Simulation summary

We ran hybrid DFT (HSE06) on MoPd3Se8 in No. 148 and found that its atomic volume is 19.5 Å^3/atom.
We ran optB88-vdW on GeSn4SeTe4 in I4mm and found that its harmonic mean of the directional hole effective masses is 0.131 m₀.